DFT results

calcium silver zinc phosphide (Ca₂AgZn₂P₃) [P6₃/mmc, no. 194]; r2SCAN; net magnetization: 0.00 Bohr magnetons per atom
silver mercury tin selenide (Ag₂HgSnSe₄) [Pc, no. 7]; Slack's formula on r²SCAN+rVV10's elastic constants; phonon thermal conductivity at room temperature (Slack model): 0.2 W/(m K)